Formula & Case & Functional & Remark & Result \\
\hline
Ge at the Σ5 symmetric tilt grain boundary on the (310) plane with [001] tilt axis in fcc Cu & solute coverage of one atom per 0.81 nm² & r²SCAN & not checked against measurements & free-surface segregation energy, ΔE_seg^FS, relative to substitutional solute in bulk Cu, for the lowest-energy site on either fracture surface (negative = segregation favored) -0.99 eV \\
Sn segregant at the O-terminated Cu(111)/α-Al2O3(0001) coincidence interface & A = 0.72 nm² per solute, coincidence lattice of 13:4 surface meshes, azimuthal rotation 13.9°, Al2O3 strained by -4.2% and -4.2% & r²SCAN & not checked against measurements; an idealized interface, with no sites tried inside the Al2O3; the host has moments that may be an artifact; a lower, rearranged form isn't counted; the conductor would break within itself first; the fracture surfaces are metastable; the bare oxygen-rich face may have a lower form & free-surface segregation energy in copper, solute on the Cu fracture surface, referenced to a bulk substitutional site (negative if bound) -1.99 eV \\
interfacial Cl at coincident Cu(001)/TiN(001) & A = 0.83 nm² per solute, coincidence lattice of 13:9 surface meshes, azimuthal rotation 33.7°, TiN strained by 1.5% and 1.5% & r²SCAN & not checked against measurements; an idealized interface, with no sites tried inside the TiN; a lower, rearranged form on a fracture surface isn't counted; a lower, rearranged form isn't counted & E_seg^FS, solute from a bulk substitutional site in Cu to the TiN fracture surface (negative = binding) -4.33 eV \\
Ag at the coincidence-type interphase boundary between (111)-oriented Cu and (0001)-oriented, Ta-terminated trigonal Ta2N & A = 0.72 nm² per solute, coincidence lattice of 13:9 surface meshes, azimuthal rotation 13.9°, Ta2N strained by -1.2% and -1.2% & r²SCAN & not checked against measurements; an idealized interface, with no sites tried inside the Ta2N; the conductor would break within itself first & E_seg^FS, solute from a bulk substitutional site in Cu to the Ta2N fracture surface (negative = binding) -0.73 eV \\
Pt at the coincidence interface between Cu(111) and bcc Ta(110) & one solute per 0.78 nm² of interface, lattice-matched at 14:10 surface cells with a 10.2° twist, mismatch strain of 3.1% and -2.7% taken up by Ta & r²SCAN & not checked against measurements; an idealized interface, with no sites tried inside the Ta; the conductor would break within itself first & surface segregation energy of the solute at the Ta fracture surface relative to a substitutional site in bulk Cu (negative = favorable) -1.01 eV \\